{"formula": "4H-SiC", "case": "interstitial oxygen atom adjacent to a silicon-on-carbon antisite, 4H polytype, charge -2, Cs symmetry, atom: the defect's O, with 3 Si as neighbours", "xc": "PBEsol at r²SCAN's lattice", "largest wavenumber from the one-atom partial Hessian (rest of the lattice frozen) [cm^-1]": 652}
{"formula": "α-quartz SiO2", "case": "oxygen self-interstitial adjacent to a hafnium substitutional on silicon, charge -1, C1 symmetry, atom: the defect's O, with 1 Si, 1 Hf and 1 O as neighbours", "xc": "HSE06 at r²SCAN's lattice", "largest wavenumber from the one-atom partial Hessian (rest of the lattice frozen) [cm^-1]": 567}
{"formula": "beta-Si3N4", "sg": "No. 176", "case": "phosphorus substitutional on silicon adjacent to a germanium substitutional on silicon, charge +1, C1 symmetry, atom: the defect's P, with 4 N as neighbours", "xc": "HSE06 at r²SCAN's lattice", "largest wavenumber from the one-atom partial Hessian (rest of the lattice frozen) [cm^-1]": 659}
{"formula": "diamond cubic Si", "sg": "No. 227", "case": "interstitial nitrogen atom adjacent to bismuth at a substitutional site, charge +1, Cs symmetry, atom: the defect's N, with 3 Si as neighbours", "xc": "r²SCAN", "largest wavenumber from the one-atom partial Hessian (rest of the lattice frozen) [cm^-1]": 846, "second-highest vibrational wavenumber from the single-atom partial Hessian (all other atoms frozen) [cm^-1]": 665, "lowest principal Einstein frequency of the atom with the rest of the lattice held fixed [cm^-1]": 252}